Computed values

r²SCAN + T-matrix and Boltzmann transport gives Co on Si's site in 4H-SiC (space group P63mc) (4H polytype, hexagonal (h) Si site, charge -2, 3 unpaired electrons, no free-carrier scattering, 1e20 defects/cm³, averaged over directions) (remark: this method missed its lab check on dopants that give free carriers; the defect's scattering is probably a little low; leaves out scattering by the defect's spin or reorientation) a relative lowering of the 300 K lattice thermal conductivity of 51 % and a thermal resistivity increment ΔW (300 K) of 2.4 m K/kW.